Calculated properties

Fe2Cr3Se8 (R3m) | LDA+U | net magnetic moment μ 0.65 μB/atom
Nb2Co3Zn2 (R-3m), spins ferromagnetic | DFT-HSE06 | net magnetic moment μ 0.15 μB/atom